Calculated properties

Formula; Space group; System; Theory; Remark; Result
Cu6MnWSe8; P-4m2; As substituting for Se (next to 3 Cu and 1 Mn), 1 in 16; DFT-PBEsol; -; "total magnetic moment per cell 5 μ_B; largest local magnetic moment (spin contribution) 2.901 μ_B"
AlGa₂As₂Sb; Pm; neutral vacancy on the As sublattice (V_As) (site 4 of 4), supercell of 24 atoms; mBJ; doubtful; "total magnetic moment per cell 0.363 μ_B; largest local magnetic moment (spin contribution) 0.026 μ_B"
zinc-blende cadmium(II) telluride; -; Gd incorporated on the Cd sublattice (Gd_Cd), 1/16 substitution; DFT-PBEsol; doubtful; "total magnetic moment per cell 6.513 μ_B; largest local magnetic moment (spin contribution) 6.718 μ_B"
VMo₂WTe₈; P3m1; neutral native Te interstitial (Teᵢ), supercell of 36 atoms; GAM; doubtful: the moment doesn't fit the electron count, so bands are partly filled on this k-mesh; "total magnetic moment per cell 2.821 μ_B; largest local magnetic moment (spin contribution) 1.082 μ_B"
GaIn₂Sc₂N₅; Immm; Ti incorporated on the Sc sublattice (Ti_Sc), 1/6 substitution; r2SCAN+rVV10; -; "total magnetic moment per cell 0.958 μ_B; largest local magnetic moment (spin contribution) 0.504 μ_B"
TaBi₃O₇; C222₁; W incorporated on the Ta sublattice (W_Ta), 1/4 substitution; DFT-PBEsol; -; total magnetic moment per cell 1 μ_B
2H-barium nickel trioxide; -; vanadium incorporated on the Ni sublattice, 1/6 substitution; PBE0; -; "total magnetic moment per cell 1 μ_B; largest local magnetic moment (spin contribution) 0.532 μ_B"
Sr2TiPtO6; I4/m; Bi substituting for Pt, 1 in 4; HISS; doubtful; "total magnetic moment per cell 0.500 μ_B; largest local magnetic moment (spin contribution) 0.104 μ_B"
Al₂GaIn₂As₅; I4̄m2; neutral vacancy on the As sublattice (V_As) (next to 2 Ga and 2 In), supercell of 50 atoms; DFT (LDA); doubtful; "total magnetic moment per cell 0.237 μ_B; largest local magnetic moment (spin contribution) 0.049 μ_B"
Ni2CuAl3; P4/mmm; Mn substituting for Cu, 1 in 4; DFT-r2SCAN; doubtful; total magnetic moment per cell 3.294 μ_B
NiAgAl2; P4/mmm; Fe substituting for Ni, 1 in 8; DFT-HSE06; doubtful; total magnetic moment per cell 2.18 μ_B
Mg2Co3CuO8; R3m; Ir substituting for Co, 1 in 6; DFT-r2SCAN; -; "total magnetic moment per cell 4 μ_B; largest local magnetic moment (spin contribution) 0.570 μ_B"
BiCa₂AsO₆; Cmc2₁; Zr incorporated on the Bi sublattice (Zr_Bi), 1/4 substitution; DFT-PBEsol; -; "total magnetic moment per cell 1 μ_B; largest local magnetic moment (spin contribution) 0.244 μ_B"
UNa₄O₅; I4/m; vanadium incorporated on the U sublattice, 1/4 substitution; TASK; -; "total magnetic moment per cell 0.990 μ_B; largest local magnetic moment (spin contribution) 0.266 μ_B"
Ge₂OF₄; Cc; neutral vacancy on the F sublattice (V_F) (site 4 of 4), supercell of 28 atoms; r2SCAN+rVV10; doubtful; total magnetic moment per cell 0.500 μ_B
Cs2Li3GaO4; Ibam; Mn substituting for Li (site 2 of 2), 1 in 12; DFT-PBEsol; doubtful: the moment doesn't fit the electron count, so bands are partly filled on this k-mesh; "total magnetic moment per cell 4.111 μ_B; largest local magnetic moment (spin contribution) 3.549 μ_B"
Mg₂NaKP₂; P4mm; Te incorporated on the P sublattice (Te_P) (site 2 of 2), 1/8 substitution; DFT-HSE06; doubtful: the k-mesh, or the interpolation on it, may be too coarse; "total magnetic moment per cell 0.500 μ_B; largest local magnetic moment (spin contribution) 0.011 μ_B"
tetragonal trilead tetraoxide; -; Nb incorporated on the Pb sublattice (Nb_Pb) (6-fold site), 1/12 substitution; MS1; doubtful; "total magnetic moment per cell 0.500 μ_B; largest local magnetic moment (spin contribution) 0.126 μ_B"
HfZn₂O₄; Imma; Sb incorporated on the Zn sublattice (Sb_Zn) (4-fold site), 1/8 substitution; BEEF-vdW; -; "total magnetic moment per cell 0.999 μ_B; largest local magnetic moment (spin contribution) 0.285 μ_B"
Mg3BN3; P63/mmc; V substituting for Mg (3-fold site), 1 in 24; OFR2; doubtful: the moment doesn't fit the electron count, so bands are partly filled on this k-mesh; "total magnetic moment per cell 2.875 μ_B; largest local magnetic moment (spin contribution) 2.136 μ_B"
CrBaS₂; P4/nmm; Al incorporated on the Cr sublattice (Al_Cr), 1/8 substitution; DFT-PBEsol; doubtful: the moment doesn't fit the electron count, so bands are partly filled on this k-mesh; "total magnetic moment per cell 3.222 μ_B; largest local magnetic moment (spin contribution) 3.186 μ_B"
wurtz-stannite CdCu₂SiS₄; -; As incorporated on the Si sublattice (As_Si), 1/4 substitution; r2SCAN+rVV10; -; "total magnetic moment per cell 0.995 μ_B; largest local magnetic moment (spin contribution) 0.136 μ_B"
MgCaK₂As₂; P4̄m2; Sn incorporated on the As sublattice (Sn_As), 1/8 substitution; r2SCAN+rVV10; -; "total magnetic moment per cell 1 μ_B; largest local magnetic moment (spin contribution) 0.371 μ_B"
wurtzite-derived beryllium silicon nitride; -; Co incorporated on the Si sublattice (Co_Si), 1/8 substitution; DFT-PBEsol; doubtful: the cell isn't fully relaxed; "total magnetic moment per cell 1 μ_B; largest local magnetic moment (spin contribution) 0.649 μ_B"
Zn₂Cd₂SeTe₃; P3m1; Bi incorporated on the Te sublattice (Bi_Te) (site 2 of 3), 1/12 substitution; DFT-HSE06; doubtful; "total magnetic moment per cell 0.000 μ_B; largest local magnetic moment (spin contribution) 0.000 μ_B"
cubic indium digermanate; -; Na incorporated on the Ge sublattice (Na_Ge), 1/8 substitution; r2SCAN+D3(BJ)-ATM; -; "total magnetic moment per cell 3 μ_B; largest local magnetic moment (spin contribution) 0.283 μ_B"
Zn₂KRb₃Ge₂; Pm; neutral H interstitial (Hᵢ), supercell of 32 atoms; r2SCAN+D3(BJ); doubtful; "total magnetic moment per cell 0.250 μ_B; largest local magnetic moment (spin contribution) 0.010 μ_B"
FeLa₂LiO₆; R3̄; Hf incorporated on the La sublattice (Hf_La), 1/8 substitution; r2SCAN+rVV10; not the ground state; "total magnetic moment per cell 11 μ_B; largest local magnetic moment (spin contribution) 2.379 μ_B"
Li4RuH6; R-3c; neutral H vacancy, 44-atom cell; DFT-r2SCAN; -; "total magnetic moment per cell 1 μ_B; largest local magnetic moment (spin contribution) 0.167 μ_B"
URbO₃; Pm3̄m; Tl incorporated on the Rb sublattice (Tl_Rb), 1/7 substitution; BEEF-vdW; -; "total magnetic moment per cell 6.999 μ_B; largest local magnetic moment (spin contribution) 1.066 μ_B"
In7GaTe3Se5; P3m1; neutral In vacancy (site 1 of 7), 48-atom cell; rVV10; doubtful; "total magnetic moment per cell 0.331 μ_B; largest local magnetic moment (spin contribution) 0.034 μ_B"
caesium tetrachloroaluminate; Pnma; Te incorporated on the Cl sublattice (Te_Cl) (site 1 of 3), 1/32 substitution; r2SCAN+D3(BJ)-ATM; -; "total magnetic moment per cell 1 μ_B; largest local magnetic moment (spin contribution) 0.452 μ_B"